DFT results

a-InGaZnO4 at a low density of 5.24 g/cm³, O atom (bonded to 1 In, 2 Ga and 1 Zn at 1.85 to 2.34 Å), defect-free, quenched sample 3
functional: HSE06 on r2SCAN geometries
remark: such values missed their lab check; a learned potential made the glass
NQCC C_Q for ¹⁷O: 3.53 MHz